Holes in BaPtAs in P213 was studied in r²SCAN + spin-orbit coupling (remark: The undoped crystal's own electrons and holes change the coefficient by 10 μV/K or more up to 10²¹ per cm³ at 300 K, up to 10²¹ at 600 K and up to 10²¹ at 900 K, and the second set's often at heavier doping and lower temperature too. Those values, of which some even have their sign reversed, hang on the overlap, and on giving electrons and holes the same relaxation time. r2SCAN can close a real gap. HSE06 gives these bands no gap), where its thermopower at 600 K for a doping level of 1e+18 cm⁻³ equals 9 uV/K, its thermopower at 600 K for a doping level of 1e+19 cm⁻³ equals 9 uV/K, its thermopower at 600 K for a doping level of 1e+20 cm⁻³ equals 12 uV/K and its thermopower at 600 K for a doping level of 1e+21 cm⁻³ equals 23 uV/K.
Within r²SCAN + spin-orbit coupling, p-type transport in BaCuP in #194 (remark: The undoped crystal's own electrons and holes change the coefficient by 10 μV/K or more up to 10²⁰ per cm³ at 300 K, up to 10²¹ at 600 K and up to 10²¹ at 900 K, and the second set's often at heavier doping and lower temperature too. Those values, of which some even have their sign reversed, hang on the overlap, and on giving electrons and holes the same relaxation time. r2SCAN can close a real gap. HSE06 gives these bands no gap) is found to have a thermopower at 600 K for a doping level of 1e+18 cm⁻³ of 0 uV/K, a thermopower at 600 K for a doping level of 1e+19 cm⁻³ of 0 uV/K, a thermopower at 600 K for a doping level of 1e+20 cm⁻³ of 5 uV/K and a thermopower at 600 K for a doping level of 1e+21 cm⁻³ of 39 uV/K.
Conduction electrons in As2TeSe2 in #166 was studied in r²SCAN + spin-orbit coupling (remark: The undoped crystal's own electrons and holes change the coefficient by 10 μV/K or more up to 10¹⁹ per cm³ at 600 K and up to 10¹⁹ at 900 K, and the second set's often at heavier doping and lower temperature too. Those values hang on the gap, and on giving electrons and holes the same relaxation time. r2SCAN usually makes a gap too narrow. HSE06 gives these bands a gap of 0.52 eV), where its thermopower at 600 K for a doping level of 1e+18 cm⁻³ equals -203 uV/K, its thermopower at 600 K for a doping level of 1e+19 cm⁻³ equals -270 uV/K, its thermopower at 600 K for a doping level of 1e+20 cm⁻³ equals -156 uV/K and its thermopower at 600 K for a doping level of 1e+21 cm⁻³ equals -70 uV/K.
Within r²SCAN + spin-orbit coupling, conduction electrons in ThCr2Si2-type BaZn2P2 (remark: The undoped crystal's own electrons and holes change the coefficient by 10 μV/K or more up to 10¹⁸ per cm³ at 300 K, up to 10¹⁹ at 600 K and up to 10¹⁹ at 900 K, and the second set's often at heavier doping and lower temperature too. Those values hang on the gap, and on giving electrons and holes the same relaxation time. r2SCAN usually makes a gap too narrow. HSE06 gives these bands a gap of 0.53 eV) is found to have a thermopower at 600 K for a doping level of 1e+18 cm⁻³ of -77 uV/K, a thermopower at 600 K for a doping level of 1e+19 cm⁻³ of -172 uV/K and a thermopower at 600 K for a doping level of 1e+20 cm⁻³ of -98 uV/K.
Conduction electrons in Ba4Hf3O10 in #139 was studied in HSE06 + spin-orbit coupling, where its thermopower at 600 K for a doping level of 1e+18 cm⁻³ equals -629 uV/K, its thermopower at 600 K for a doping level of 1e+19 cm⁻³ equals -432 uV/K, its thermopower at 600 K for a doping level of 1e+20 cm⁻³ equals -249 uV/K and its thermopower at 600 K for a doping level of 1e+21 cm⁻³ equals -86 uV/K.
Holes in SrBi6V4O20 in P-1 was studied in r²SCAN + spin-orbit coupling, where its thermopower at 600 K for a doping level of 1e+18 cm⁻³ equals 720 uV/K, its thermopower at 600 K for a doping level of 1e+19 cm⁻³ equals 521 uV/K, its thermopower at 600 K for a doping level of 1e+20 cm⁻³ equals 322 uV/K and its thermopower at 600 K for a doping level of 1e+21 cm⁻³ equals 113 uV/K.
Conduction electrons in ZnSnAsP in #24 was studied in r²SCAN + spin-orbit coupling (remark: The undoped crystal's own electrons and holes change the coefficient by 10 μV/K or more up to 10¹⁸ per cm³ at 900 K, and the second set's often at heavier doping and lower temperature too. Those values hang on the gap, and on giving electrons and holes the same relaxation time. r2SCAN usually makes a gap too narrow. HSE06 gives these bands a gap of 1.13 eV), where its thermopower at 600 K for a doping level of 1e+18 cm⁻³ equals -252 uV/K, its thermopower at 600 K for a doping level of 1e+19 cm⁻³ equals -125 uV/K and its thermopower at 600 K for a doping level of 1e+20 cm⁻³ equals -135 uV/K.
P-type transport in Hg2Cd3SeS4 in #119 was studied in r²SCAN + spin-orbit coupling (remark: The undoped crystal's own electrons and holes change the coefficient by 10 μV/K or more up to 10¹⁸ per cm³ at 600 K and up to 10¹⁹ at 900 K, and the second set's often at heavier doping and lower temperature too. Those values, of which some even have their sign reversed, hang on the gap, and on giving electrons and holes the same relaxation time. r2SCAN usually makes a gap too narrow. HSE06 gives these bands a gap of 0.99 eV), where its thermopower at 600 K for a doping level of 1e+18 cm⁻³ equals 438 uV/K, its thermopower at 600 K for a doping level of 1e+19 cm⁻³ equals 462 uV/K, its thermopower at 600 K for a doping level of 1e+20 cm⁻³ equals 269 uV/K and its thermopower at 600 K for a doping level of 1e+21 cm⁻³ equals 89 uV/K.
Conduction electrons in ScAl2F9 in #164 was studied in HSE06 + spin-orbit coupling (remark: The electrons are so heavy that they may hop rather than move in bands, which the calculation assumes), where its thermopower at 600 K for a doping level of 1e+18 cm⁻³ equals -902 uV/K, its thermopower at 600 K for a doping level of 1e+19 cm⁻³ equals -704 uV/K, its thermopower at 600 K for a doping level of 1e+20 cm⁻³ equals -506 uV/K and its thermopower at 600 K for a doping level of 1e+21 cm⁻³ equals -306 uV/K.
Within r²SCAN + spin-orbit coupling, conduction electrons in AgCuAl2Te4 in #82 is found to have a thermopower at 600 K for a doping level of 1e+18 cm⁻³ of -395 uV/K, a thermopower at 600 K for a doping level of 1e+19 cm⁻³ of -227 uV/K, a thermopower at 600 K for a doping level of 1e+20 cm⁻³ of -147 uV/K and a thermopower at 600 K for a doping level of 1e+21 cm⁻³ of -96 uV/K.
Conduction electrons in BaBi2Nb2O9 (barium bismuth niobate) in #139 was studied in r²SCAN + spin-orbit coupling, where its thermopower at 600 K for a doping level of 1e+18 cm⁻³ equals -592 uV/K, its thermopower at 600 K for a doping level of 1e+19 cm⁻³ equals -395 uV/K, its thermopower at 600 K for a doping level of 1e+20 cm⁻³ equals -208 uV/K and its thermopower at 600 K for a doping level of 1e+21 cm⁻³ equals -80 uV/K.
Within HSE06 + spin-orbit coupling, p-type transport in LaY3O6 in #5 (remark: The holes are so heavy that they may hop rather than move in bands, which the calculation assumes) is found to have a thermopower at 600 K for a doping level of 1e+18 cm⁻³ of 765 uV/K, a thermopower at 600 K for a doping level of 1e+19 cm⁻³ of 566 uV/K, a thermopower at 600 K for a doping level of 1e+20 cm⁻³ of 368 uV/K and a thermopower at 600 K for a doping level of 1e+21 cm⁻³ of 174 uV/K.
Electrons in ScPSe2S2 in P-1 was studied in r²SCAN + spin-orbit coupling, where its thermopower at 600 K for a doping level of 1e+18 cm⁻³ equals -629 uV/K, its thermopower at 600 K for a doping level of 1e+19 cm⁻³ equals -431 uV/K, its thermopower at 600 K for a doping level of 1e+20 cm⁻³ equals -236 uV/K and its thermopower at 600 K for a doping level of 1e+21 cm⁻³ equals -69 uV/K.
Holes in CdZnTe2 in Cm was studied in r²SCAN + spin-orbit coupling, where its thermopower at 600 K for a doping level of 1e+18 cm⁻³ equals 551 uV/K, its thermopower at 600 K for a doping level of 1e+19 cm⁻³ equals 357 uV/K, its thermopower at 600 K for a doping level of 1e+20 cm⁻³ equals 185 uV/K and its thermopower at 600 K for a doping level of 1e+21 cm⁻³ equals 59 uV/K.
P-type transport in Ba2ScInS5 in #36 was studied in r²SCAN + spin-orbit coupling, where its thermopower at 600 K for a doping level of 1e+18 cm⁻³ equals 695 uV/K, its thermopower at 600 K for a doping level of 1e+19 cm⁻³ equals 497 uV/K, its thermopower at 600 K for a doping level of 1e+20 cm⁻³ equals 304 uV/K and its thermopower at 600 K for a doping level of 1e+21 cm⁻³ equals 137 uV/K.
Electrons in NaSmTe2 in R-3m was studied in r²SCAN + spin-orbit coupling (remark: The undoped crystal's own electrons and holes change the coefficient by 10 μV/K or more up to 10¹⁸ per cm³ at 900 K, and the second set's often at heavier doping and lower temperature too. Those values hang on the gap, and on giving electrons and holes the same relaxation time. r2SCAN usually makes a gap too narrow. In the DFT code and without spin-orbit coupling, HSE06 gives these bands a gap of 1.72 eV), where its thermopower at 600 K for a doping level of 1e+18 cm⁻³ equals -607 uV/K, its thermopower at 600 K for a doping level of 1e+19 cm⁻³ equals -410 uV/K, its thermopower at 600 K for a doping level of 1e+20 cm⁻³ equals -219 uV/K and its thermopower at 600 K for a doping level of 1e+21 cm⁻³ equals -76 uV/K.
Within r²SCAN + spin-orbit coupling, conduction electrons in CaIrIn4 in #51 (remark: The undoped crystal's own electrons and holes change the coefficient by 10 μV/K or more up to 10²¹ per cm³ at 300 K, up to 10²¹ at 600 K and up to 10²¹ at 900 K, and the second set's often at heavier doping and lower temperature too. Those values, of which some even have their sign reversed, hang on the overlap, and on giving electrons and holes the same relaxation time. HSE06 gives these bands no gap) is found to have a thermopower at 600 K for a doping level of 1e+18 cm⁻³ of 2 uV/K, a thermopower at 600 K for a doping level of 1e+19 cm⁻³ of 2 uV/K, a thermopower at 600 K for a doping level of 1e+20 cm⁻³ of 2 uV/K and a thermopower at 600 K for a doping level of 1e+21 cm⁻³ of 5 uV/K.
Within r²SCAN + spin-orbit coupling, p-type transport in Ca3AlN3 in #14 (remark: The holes are so heavy that they may hop rather than move in bands, which the calculation assumes) is found to have a thermopower at 600 K for a doping level of 1e+18 cm⁻³ of 806 uV/K, a thermopower at 600 K for a doping level of 1e+19 cm⁻³ of 608 uV/K, a thermopower at 600 K for a doping level of 1e+20 cm⁻³ of 410 uV/K and a thermopower at 600 K for a doping level of 1e+21 cm⁻³ of 212 uV/K.
Within HSE06 + spin-orbit coupling, p-type transport in SrY2O4 (strontium yttrium oxide) in #227 is found to have a thermopower at 600 K for a doping level of 1e+18 cm⁻³ of 795 uV/K, a thermopower at 600 K for a doping level of 1e+19 cm⁻³ of 597 uV/K, a thermopower at 600 K for a doping level of 1e+20 cm⁻³ of 399 uV/K and a thermopower at 600 K for a doping level of 1e+21 cm⁻³ of 202 uV/K.
Within r²SCAN + spin-orbit coupling, p-type transport in NiP (nickel monophosphide) in #61 (remark: The undoped crystal's own electrons and holes change the coefficient by 10 μV/K or more up to 10²¹ per cm³ at 300 K, up to 10²¹ at 600 K and up to 10²¹ at 900 K, and the second set's often at heavier doping and lower temperature too. Those values, of which some even have their sign reversed, hang on the overlap, and on giving electrons and holes the same relaxation time. r2SCAN can close a real gap. HSE06 gives these bands no gap) is found to have a thermopower at 600 K for a doping level of 1e+18 cm⁻³ of -9 uV/K, a thermopower at 600 K for a doping level of 1e+19 cm⁻³ of -9 uV/K, a thermopower at 600 K for a doping level of 1e+20 cm⁻³ of -8 uV/K and a thermopower at 600 K for a doping level of 1e+21 cm⁻³ of -3 uV/K.
P-type transport in La4Zr3O12 in #2 was studied in r²SCAN + spin-orbit coupling (remark: The holes are so heavy that they may hop rather than move in bands, which the calculation assumes), where its thermopower at 600 K for a doping level of 1e+18 cm⁻³ equals 814 uV/K, its thermopower at 600 K for a doping level of 1e+19 cm⁻³ equals 616 uV/K, its thermopower at 600 K for a doping level of 1e+20 cm⁻³ equals 417 uV/K and its thermopower at 600 K for a doping level of 1e+21 cm⁻³ equals 221 uV/K.
Within r²SCAN + spin-orbit coupling, p-type transport in Mg5Te4S in #119 is found to have a thermopower at 600 K for a doping level of 1e+18 cm⁻³ of 631 uV/K, a thermopower at 600 K for a doping level of 1e+19 cm⁻³ of 434 uV/K, a thermopower at 600 K for a doping level of 1e+20 cm⁻³ of 252 uV/K and a thermopower at 600 K for a doping level of 1e+21 cm⁻³ of 109 uV/K.
Conduction electrons in CdZn4Se4S in #44 was studied in HSE06 + spin-orbit coupling, where its thermopower at 600 K for a doping level of 1e+18 cm⁻³ equals -335 uV/K, its thermopower at 600 K for a doping level of 1e+19 cm⁻³ equals -155 uV/K and its thermopower at 600 K for a doping level of 1e+20 cm⁻³ equals -47 uV/K.
P-type transport in Sr10(PO4)6S in #147 was studied in r²SCAN + spin-orbit coupling (remark: The holes are so heavy that they may hop rather than move in bands, which the calculation assumes), where its thermopower at 600 K for a doping level of 1e+18 cm⁻³ equals 750 uV/K, its thermopower at 600 K for a doping level of 1e+19 cm⁻³ equals 552 uV/K, its thermopower at 600 K for a doping level of 1e+20 cm⁻³ equals 352 uV/K and its thermopower at 600 K for a doping level of 1e+21 cm⁻³ equals 143 uV/K.